Q: What does r2SCAN meta-GGA give for intermetallic Zr2AuZn (space group P4/mmm)?
A: The average atomic basin volume of zirconium from Bader analysis is 16.0 Å³, the average atomic basin volume of gold from Bader analysis is 24.1 Å³ and the average atomic basin volume of zinc from Bader analysis is 19.9 Å³.

Q: What does r2SCAN meta-GGA give for calcium carbide (CaC2) (space group Immm)?
A: The average atomic basin volume of calcium from Bader analysis is 13.0 Å³ and the average atomic basin volume of carbon from Bader analysis is 18.0 Å³.

Task: estimate the r2SCAN meta-GGA result for molybdenum nickel phosphide (MoNi3P2) (space group Pmc21).
Answer: average atomic basin volume of molybdenum from Bader analysis 12.8 Å³, average atomic basin volume of nickel from Bader analysis 10.1 Å³ and average atomic basin volume of phosphorus from Bader analysis 13.2 Å³

Task: estimate the r2SCAN+rVV10 result for Ga2PdI6Br2 (space group C2/m).
Answer: average atomic basin volume of palladium from Bader analysis 20.1 Å³, average atomic basin volume of gallium from Bader analysis 14.7 Å³, average atomic basin volume of iodine from Bader analysis 44.9 Å³ and average atomic basin volume of bromine from Bader analysis 41.4 Å³

Task: estimate the r2SCAN meta-GGA result for intermetallic TaRh2Pt (space group P4/mmm).
Answer: average atomic basin volume of tantalum from Bader analysis 12.0 Å³, average atomic basin volume of rhodium from Bader analysis 14.9 Å³ and average atomic basin volume of platinum from Bader analysis 17.2 Å³

Q: What does r2SCAN meta-GGA give for potassium barium mercury fluoride (K2BaHgF6) (space group P21/c)?
A: The average atomic basin volume of potassium from Bader analysis is 20.2 Å³, the average atomic basin volume of barium from Bader analysis is 25.5 Å³, the average atomic basin volume of mercury from Bader analysis is 18.9 Å³ and the average atomic basin volume of fluorine from Bader analysis is 17.8 Å³.

Q: What does r2SCAN meta-GGA give for V3Pb5O12F (space group P63/m)?
A: The average atomic basin volume of lead from Bader analysis is 21.5 Å³, the average atomic basin volume of vanadium from Bader analysis is 7.5 Å³, the average atomic basin volume of oxygen from Bader analysis is 15.5 Å³ and the average atomic basin volume of fluorine from Bader analysis is 18.3 Å³.

Q: What does r2SCAN+rVV10 give for Rb2GeSe3 (space group P-1)?
A: The average atomic basin volume of rubidium from Bader analysis is 29.6 Å³, the average atomic basin volume of germanium from Bader analysis is 16.0 Å³ and the average atomic basin volume of selenium from Bader analysis is 42.0 Å³.

Task: estimate the r2SCAN+U result for sodium calcium plutonium oxide (Na3Ca2PuO6) (space group C2/m).
Answer: average atomic basin volume of sodium from Bader analysis 8.5 Å³, average atomic basin volume of calcium from Bader analysis 11.6 Å³, average atomic basin volume of plutonium from Bader analysis 14.8 Å³ and average atomic basin volume of oxygen from Bader analysis 16.7 Å³

Task: estimate the r2SCAN meta-GGA result for Ba2Mg4AgIn3 (space group P-4m2).
Answer: average atomic basin volume of barium from Bader analysis 30.9 Å³, average atomic basin volume of magnesium from Bader analysis 10.5 Å³, average atomic basin volume of silver from Bader analysis 36.1 Å³ and average atomic basin volume of indium from Bader analysis 50.9 Å³

Q: What does r2SCAN meta-GGA give for intermetallic Ta13Mo3 (space group Amm2)?
A: The average atomic basin volume of tantalum from Bader analysis is 17.4 Å³ and the average atomic basin volume of molybdenum from Bader analysis is 18.0 Å³.

Task: estimate the r2SCAN meta-GGA result for intermetallic Ta5Tc4Os (space group P4/mmm).
Answer: average atomic basin volume of tantalum from Bader analysis 13.5 Å³, average atomic basin volume of technetium from Bader analysis 17.9 Å³ and average atomic basin volume of osmium from Bader analysis 20.2 Å³